First-principles data

When the Lu_Ba defect in cubic barium difluoride in Fm-3m (1 out of 8) is calculated with r2SCAN meta-GGA, the unit-cell edge length a is 6.099 angstrom, the average distance from the impurity site to the 8 nearest atoms is 2.293 angstrom and the relative change in volume per atom is -4.545 %.
We ran r2SCAN meta-GGA on CaScTiPt2 in I-4m2 and found that its unit-cell edge length a is 4.408 angstrom and its c-axis length is 10.91 angstrom.
When Ge3C2 in Imm2 is calculated with r2SCAN meta-GGA, the unit-cell edge length a is 3.357 angstrom, the cell parameter along the b axis is 17.05 angstrom and the c-axis length is 4.779 angstrom.
When CaRhSiN in P4/nmm is calculated with r2SCAN meta-GGA, the unit-cell edge length a is 3.888 angstrom and the c-axis length is 8.271 angstrom.
When CdHg3Zn2S6 in P3m1 is calculated with r2SCAN meta-GGA, the unit-cell edge length a is 4.037 angstrom and the c-axis length is 20.10 angstrom.
When a (11-20)-oriented film of nickel(III) fluoride (thickness ≈ 10 Å) is calculated with DFT (PBEsol), the unit-cell edge length a is 5.109 angstrom, the cell parameter along the b axis is 7.005 angstrom, the mean distance to the closest neighbouring atom is 1.811 angstrom and the thickness between the outermost atoms is 9.311 angstrom.
We ran DFT (PBEsol) on LaPtSb in P63/mmc (remark: doubtful: the cell's symmetry or starting geometry may have kept it from a lower structure) and found that its unit-cell edge length a is 4.553 angstrom and its c-axis length is 8.221 angstrom.
We ran r2SCAN meta-GGA on the Ag_Mo defect in molybdenum in Im-3m (1 out of 32) and found that its unit-cell edge length a is 3.154 angstrom, its average distance from the impurity site to the 8 nearest atoms is 2.797 angstrom and its relative change in volume per atom is 0.292 %.
When B substituting for Al (site 2 of 3) in InAlN2 in Cm (1 in 8) is calculated with r2SCAN meta-GGA, the unit-cell edge length a is 10.62 angstrom, the cell parameter along the b axis is 6.697 angstrom, the c-axis length is 7.709 angstrom and the relative change in volume per atom is -1.062 %.
When AgCuIn2Se2Te2 in C2 is calculated with HSE06 hybrid DFT, the unit-cell edge length a is 8.702 angstrom, the cell parameter along the b axis is 12.27 angstrom, the c-axis length is 6.168 angstrom, the density is 5.759 g/cm3, the mean distance to the closest neighbouring atom is 2.579 angstrom and the conventional unit cell angle β is 134.5 degrees.
We ran r2SCAN meta-GGA on Ti6Bi2N in P-3m1 and found that its unit-cell edge length a is 5.974 angstrom and its c-axis length is 4.878 angstrom.
When I substituting for Cl in K4MnCl6 in Im-3m (1 in 18) is calculated with r2SCAN meta-GGA, the unit-cell edge length a is 8.914 angstrom, the average distance from the dopant atom to the nearest neighboring atom is 2.890 angstrom and the relative change in volume per atom is 1.130 %.